{"formula": "MgAg6In", "sg": "P4/mmm, tetragonal", "xc": "r2SCAN", "volume [Å³/atom]": 17.9}
{"formula": "lithium tetraiodoindate", "sg": "P21/c, monoclinic", "xc": "r²SCAN+rVV10", "elastic constant (C11) [GPa]": 29.3, "elastic constant (C12) [GPa]": 5.7, "elastic constant (C13) [GPa]": 8.1, "elastic constant (C22) [GPa]": 17.6, "elastic constant (C23) [GPa]": 6.6, "elastic constant (C33) [GPa]": 21.2}
{"formula": "Mg6CuAg5", "sg": "Cmmm, orthorhombic", "xc": "r2SCAN", "wavelength (dip in reflectance) [nm]": 650, "reflectance (dip in reflectance) [%]": 66}
{"formula": "Rb3GaBi2", "sg": "Ibam, orthorhombic", "xc": "r²SCAN+rVV10", "energy above hull [meV/atom]": 30, "cohesive energy [eV/atom]": 2.20, "density [g/cm³]": 4.79, "formation energy with spin-orbit coupling [eV/atom]": -0.427}
{"formula": "YNi5Si2", "sg": "Immm, orthorhombic", "xc": "r2SCAN", "states at the Fermi level [per eV per atom]": 0.48}
{"formula": "BaAg4Al6", "sg": "P-6m2, hexagonal", "xc": "r2SCAN", "width of hyperbolic range [eV]": 0.00, "mean interband ε2 from 800 to 2500 nm": 54}
{"formula": "ScMg4Rh5", "sg": "P4/mmm, tetragonal", "xc": "r2SCAN", "states at the Fermi level per eV per atom of its element (Sc 3d)": 0.29, "states at the Fermi level per eV per atom of its element (Rh 4d)": 0.50}
{"formula": "LaScAl4", "sg": "R-3m", "xc": "r2SCAN", "volume [Å³/atom]": 20.4}
{"formula": "CaZnPI", "sg": "R-3m, rhombohedral", "xc": "r²SCAN+rVV10", "electron density of states mass [m_e]": 0.54, "effective density of conduction states at 300 K [per cm³]": 9.9e+18, "distance to the next conduction band [eV]": 1.18, "hole mass [m_e]": 0.76, "hole density of states mass [m_e]": 1.7, "effective density of valence states at 300 K [per cm³]": 5.4e+19}
{"formula": "EuAgAs", "sg": "P63/mmc, hexagonal", "xc": "r2SCAN", "sunlight absorbed by an opaque piece [%]": 62, "daylight through a 10 nm film [%]": 31, "width of hyperbolic range [eV]": 0.00, "mean interband ε2 from 800 to 2500 nm": 8.9}
{"formula": "Li3OsBr8", "sg": "C222, orthorhombic", "xc": "r²SCAN+rVV10", "magnetic moment [μB/atom]": 0.00}
{"formula": "Ca4PCl5", "sg": "C2/m, monoclinic", "xc": "r²SCAN+rVV10", "hole mass (along b) [m_e]": 0.37, "hole mass (at 3° from c) [m_e]": 5.6, "hole mass (at 3° from the normal to the bc plane) [m_e]": 29}
{"formula": "NaV2SbO8", "sg": "C2/m, monoclinic", "xc": "r2SCAN", "electron density of states mass [m_e]": 6.9, "effective density of conduction states at 300 K [per cm³]": 4.6e+20, "distance to the next conduction band [eV]": 0.60, "hole mass [m_e]": 2.3, "hole density of states mass [m_e]": 5.7, "effective density of valence states at 300 K [per cm³]": 3.4e+20}
{"formula": "Nb2Rh9Cu", "sg": "P4/mmm, tetragonal", "xc": "r2SCAN", "nearest neighbours (Nb–Rh) [Å]": 2.68, "nearest neighbours (Rh–Cu) [Å]": 2.69, "nearest neighbours (Rh–Rh) [Å]": 2.69}
{"formula": "C6H6Br2", "sg": "P3221", "xc": "HSE06", "calculated least direct gap [eV]": 3.02, "calculated band gap with spin-orbit coupling [eV]": 2.94}
{"formula": "NbPd7", "sg": "I4/mmm, tetragonal", "xc": "r2SCAN", "field gradient Vzz (Nb) [×10²¹ V/m²]": -1.20, "field gradient's asymmetry (Nb)": 0.00, "quadrupole coupling size (Nb) [MHz]": 9.26, "highest NQR line (Nb) [MHz]": 1.54}